Calculated properties

LDA predicts that manganese ruthenium gold antimonide (Mn2RuAuSb2) (space group P-4m2, No. 115) (+3% uniaxial strain parallel to [110]) has a magnetic moment of 1.2 μB/atom. HISS predicts that Sr6LiMgIn4 (space group C2/m) (-1% uniaxial strain along [100]) has a calculated band gap of 0.0 eV. rMS-RPBEl predicts that strontium titanium oxide (Sr2Ti3O8) (space group C2/m, No. 12) has a median energy of the optical transitions of 7.113 eV. GFN1-xTB (tight binding) gives Ti4CN3 (space group Cmmm) (+0.8% uniaxial strain along [010]) an energy relative to the unstrained cell of 0.547 meV/atom and a uniaxial stress, positive in tension of 2.089 GPa. PBEsol+DMFT gives β-Cr2N (space group P-31m) a largest lasting moment of a d shell in the paramagnet of 0.462 μB, a largest instantaneous moment of a d shell of 2.072 μB and a mass enhancement of the quasiparticles of 1.554. SOGGA predicts that CdInAsS (space group R3m) has a shear modulus (Hill average) of 21.94 GPa, a Young's modulus (Hill average) of 58.59 GPa, an elastic constant C11 of 95.29 GPa, an elastic constant C12 of 44.65 GPa, an elastic constant C13 of 38.16 GPa and an elastic constant C33 of 99.49 GPa. LDA gives SrHOF (space group P63mc) (remark: doubtful: it relaxed to a cell whose proportions differ from the given one's by over 8%) a hole mass (harmonic mean over directions) of 4.632 m_e. N12 gives zirconium vanadium oxide (Zr3VO) (space group Cmcm, No. 63) (ferromagnetic configuration) (remark: doubtful: it includes the strain energy of another functional's geometry) a formation energy of -1.0 eV/atom. r²SCAN gives Nb11Ta (space group Cmmm) (at 9 GPa) a calculated band gap of 0.0 eV. PET-OMAD-S (machine-learned potential) predicts that AuK4I2Cl (space group Cmmm, No. 65) has an energy relative to the P-1 order of 6.321 meV/atom. BEEF-vdW gives FeIn2SnO6 (space group R-3) (no spin) a density of states within about 0.4 eV of the Fermi level of 0.668 states/eV per atom and an energy relative to the ferromagnetic start of 858.2 meV per Fe atom. GGA-PBEsol gives Al3P2As (space group P3m1, No. 156) (at 2 gigapascals) a lattice constant a of 3.887 Å, a lattice constant c of 9.523 Å, a density of 2.903 g/cm³, a mean distance to the nearest neighbour of 2.364 Å, a shortest distance from Al to its first shell of neighbours of 2.351 Å and a longest distance from Al to its first shell of neighbours of 2.434 Å. GGA-PBEsol predicts that cadmium lanthanum indium silicide (Cd2LaInSi) (space group I4mm, No. 107) has a volume of 23 Å³/atom. optPBE-vdW gives iron silicide (Fe6Si) (space group R-3m, No. 166) (nonmagnetic calculation) a volume of 11 Å³/atom. r²SCAN gives tin cadmium zinc selenide (SnCd2ZnSe4) (space group P1, No. 1) a formation energy of -0.6 eV/atom. MACE-MPA-0+D3(BJ) (machine-learned potential) predicts that bismuth zirconium oxide (Bi4Zr3O12) (space group I4/mmm, No. 139) has a lowest optical phonon at the zone centre (negative if imaginary) of -198.2 cm⁻¹.